When Sc3WC3 in Cmcm is calculated with DFT (r2SCAN), the free-carrier plasma frequency is 2.63 eV, the RMS Fermi velocity is 2.63 ×10⁵ m/s, the electrical resistivity times electron MFP is 21.4 ×10⁻¹⁶ Ω m², the minimum plasma energy ħω_p is 1.73 eV, the ħω_p (max) is 3.81 eV and the ρλ product along the best axis is 11.5 ×10⁻¹⁶ Ω m². When CaCu in R-3m is calculated with r²SCAN+rVV10, the free-carrier plasma frequency is 4.80 eV, the RMS Fermi velocity is 6.43 ×10⁵ m/s, the electrical resistivity times electron MFP is 14.6 ×10⁻¹⁶ Ω m², the minimum plasma energy ħω_p is 4.68 eV, the ħω_p (max) is 4.86 eV and the ρλ product along the best axis is 14.2 ×10⁻¹⁶ Ω m². We ran DFT (r2SCAN) on TiIrPdGa in I-4m2 and found that its free-carrier plasma frequency is 1.69 eV, its RMS Fermi velocity is 3.43 ×10⁵ m/s, its electrical resistivity times electron MFP is 64.0 ×10⁻¹⁶ Ω m², its minimum plasma energy ħω_p is 1.48 eV, its ħω_p (max) is 2.05 eV and its ρλ product along the best axis is 42.9 ×10⁻¹⁶ Ω m². We ran DFT (r2SCAN) on NiCuAl in Cmcm and found that its free-carrier plasma frequency is 6.04 eV, its RMS Fermi velocity is 7.85 ×10⁵ m/s, its electrical resistivity times electron MFP is 10.9 ×10⁻¹⁶ Ω m², its minimum plasma energy ħω_p is 4.97 eV, its ħω_p (max) is 7.19 eV and its ρλ product along the best axis is 7.80 ×10⁻¹⁶ Ω m². We ran DFT (r2SCAN) on V4AlGeC2 in P-6m2 and found that its free-carrier plasma frequency is 3.83 eV, its RMS Fermi velocity is 4.03 ×10⁵ m/s, its electrical resistivity times electron MFP is 14.4 ×10⁻¹⁶ Ω m², its minimum plasma energy ħω_p is 1.71 eV, its ħω_p (max) is 4.54 eV and its ρλ product along the best axis is 10.7 ×10⁻¹⁶ Ω m². We ran DFT (r2SCAN) on V5GeSi2 in I4/mcm and found that its free-carrier plasma frequency is 2.97 eV, its RMS Fermi velocity is 2.85 ×10⁵ m/s, its electrical resistivity times electron MFP is 16.7 ×10⁻¹⁶ Ω m², its minimum plasma energy ħω_p is 2.85 eV, its ħω_p (max) is 3.02 eV and its ρλ product along the best axis is 16.3 ×10⁻¹⁶ Ω m². We ran r²SCAN+rVV10 on In5Te3 in Cmcm and found that its free-carrier plasma frequency is 2.77 eV, its RMS Fermi velocity is 5.21 ×10⁵ m/s, its electrical resistivity times electron MFP is 37.4 ×10⁻¹⁶ Ω m², its minimum plasma energy ħω_p is 2.16 eV, its ħω_p (max) is 3.67 eV and its ρλ product along the best axis is 23.3 ×10⁻¹⁶ Ω m². When YAu3In in Pmmn is calculated with DFT (r2SCAN), the free-carrier plasma frequency is 4.72 eV, the RMS Fermi velocity is 6.97 ×10⁵ m/s, the electrical resistivity times electron MFP is 16.5 ×10⁻¹⁶ Ω m², the minimum plasma energy ħω_p is 4.45 eV, the ħω_p (max) is 5.07 eV and the ρλ product along the best axis is 14.0 ×10⁻¹⁶ Ω m². We ran DFT (r2SCAN) on NiPd3Sn2 in Ibam and found that its free-carrier plasma frequency is 2.83 eV, its RMS Fermi velocity is 4.76 ×10⁵ m/s, its electrical resistivity times electron MFP is 32.7 ×10⁻¹⁶ Ω m², its minimum plasma energy ħω_p is 2.39 eV, its ħω_p (max) is 3.13 eV and its ρλ product along the best axis is 26.9 ×10⁻¹⁶ Ω m². When Ca5Ni2As in I4/mcm is calculated with DFT (r2SCAN), the free-carrier plasma frequency is 2.26 eV, the RMS Fermi velocity is 3.76 ×10⁵ m/s, the electrical resistivity times electron MFP is 37.5 ×10⁻¹⁶ Ω m², the minimum plasma energy ħω_p is 1.16 eV, the ħω_p (max) is 2.65 eV and the ρλ product along the best axis is 28.2 ×10⁻¹⁶ Ω m². We ran DFT (r2SCAN) on Mg6PtSn2 in Immm and found that its free-carrier plasma frequency is 3.97 eV, its RMS Fermi velocity is 5.90 ×10⁵ m/s, its electrical resistivity times electron MFP is 20.1 ×10⁻¹⁶ Ω m², its minimum plasma energy ħω_p is 3.78 eV, its ħω_p (max) is 4.09 eV and its ρλ product along the best axis is 18.9 ×10⁻¹⁶ Ω m². When La3MgAg4 in P4/mmm is calculated with DFT (r2SCAN), the free-carrier plasma frequency is 4.36 eV, the RMS Fermi velocity is 4.84 ×10⁵ m/s, the electrical resistivity times electron MFP is 13.3 ×10⁻¹⁶ Ω m², the minimum plasma energy ħω_p is 3.79 eV, the ħω_p (max) is 4.62 eV and the ρλ product along the best axis is 11.7 ×10⁻¹⁶ Ω m². We ran DFT (r2SCAN) on Ca2Pd in P-62m and found that its free-carrier plasma frequency is 2.73 eV, its RMS Fermi velocity is 3.85 ×10⁵ m/s, its electrical resistivity times electron MFP is 27.4 ×10⁻¹⁶ Ω m², its minimum plasma energy ħω_p is 2.68 eV, its ħω_p (max) is 2.76 eV and its ρλ product along the best axis is 26.5 ×10⁻¹⁶ Ω m². When Y2Co5GaB2 in P4/mbm is calculated with DFT (r2SCAN), the free-carrier plasma frequency is 1.79 eV, the RMS Fermi velocity is 2.24 ×10⁵ m/s, the electrical resistivity times electron MFP is 38.1 ×10⁻¹⁶ Ω m², the minimum plasma energy ħω_p is 1.51 eV, the ħω_p (max) is 2.26 eV and the ρλ product along the best axis is 25.1 ×10⁻¹⁶ Ω m². When CaLa3Pd8 in R3m is calculated with DFT (r2SCAN), the free-carrier plasma frequency is 2.97 eV, the RMS Fermi velocity is 3.82 ×10⁵ m/s, the electrical resistivity times electron MFP is 22.3 ×10⁻¹⁶ Ω m², the minimum plasma energy ħω_p is 2.96 eV, the ħω_p (max) is 3.01 eV and the ρλ product along the best axis is 21.4 ×10⁻¹⁶ Ω m². When La3Sc2Ag3 in Immm is calculated with DFT (r2SCAN), the free-carrier plasma frequency is 2.85 eV, the RMS Fermi velocity is 3.09 ×10⁵ m/s, the electrical resistivity times electron MFP is 20.1 ×10⁻¹⁶ Ω m², the minimum plasma energy ħω_p is 1.81 eV, the ħω_p (max) is 3.52 eV and the ρλ product along the best axis is 14.0 ×10⁻¹⁶ Ω m².